First-principles data

According to DFT (r2SCAN), an O atom (bonded to 2 In and 1 Ga; 2.73 Å from the defect) at interstitial H (charge -1; as H on metal; nearest metals In at 1.9 Å, In at 2.0 Å, Ga at 3.2 Å, Ga at 3.3 Å and Ga at 3.4 Å) in InGaZnO4 in the amorphous phase (remark: not checked against measurements; a learned potential made the glass; usually not the lowest form at this charge; includes a lasting rearrangement of the glass; without the cell's charged background, about 0.2 eV higher per unit of positive charge; with the core hole its sign may differ) has an initial-state oxygen 1s core-electron binding energy minus its mean value in the film without defects of 0.05 eV and an initial-state contribution to the O 1s binding energy shift, referenced to the same atom with no defect present of -0.14 eV.
According to DFT (r2SCAN), an O atom (bonded to 2 In and 2 Zn; 2.84 Å from the defect) at interstitial H (charge +1; as a hydroxyl; nearest metals Zn at 2.1 Å, Zn at 2.4 Å, In at 2.6 Å, In at 2.7 Å and Zn at 2.7 Å) in amorphous ternary oxide containing indium and zinc in a mole ratio of 1 to 3 (remark: not checked against measurements; a learned potential made the glass; includes a lasting rearrangement of the glass; without the cell's charged background, about 0.2 eV higher per unit of positive charge; with the core hole its sign may differ) has an initial-state oxygen 1s core-electron binding energy minus its mean value in the film without defects of 0.34 eV and an initial-state contribution to the O 1s binding energy shift, referenced to the same atom with no defect present of -0.05 eV.
At the DFT (r2SCAN) level, an O atom (bonded to 3 In; 3.55 Å from the defect) at an O vacancy (charge 0; the missing O was bonded to 3 In; nearest metals In at 1.9 Å, In at 2.5 Å, In at 2.5 Å, In at 3.1 Å and In at 3.3 Å) in amorphous ternary oxide containing indium and zinc in a mole ratio of 5 to 1 (remark: not checked against measurements; a learned potential made the glass; it may ionize in a larger cell; with the core hole its sign may differ) shows an initial-state oxygen 1s core-electron binding energy minus its mean value in the film without defects of -0.08 eV and an initial-state contribution to the O 1s binding energy shift, referenced to the same atom with no defect present of 0.16 eV.
At the DFT (r2SCAN) level, an O atom (bonded to 3 In and 1 Ga; 3.07 Å from the defect) at interstitial H (charge -1; as a hydroxyl; nearest metals Zn at 2.5 Å, In at 2.6 Å, Ga at 2.6 Å, Zn at 2.6 Å and Zn at 2.7 Å) in amorphous In-Ga-Zn oxide (In:Ga:Zn = 2:1:2) (remark: not checked against measurements; a learned potential made the glass; it may ionize in a larger cell; metals trap two of the electrons, and in HSE06 such forms are almost never as stable as charge +1; without the cell's charged background, about 0.2 eV higher per unit of positive charge; with the core hole its sign may differ) shows an initial-state oxygen 1s core-electron binding energy minus its mean value in the film without defects of 0.20 eV and an initial-state contribution to the O 1s binding energy shift, referenced to the same atom with no defect present of -0.11 eV.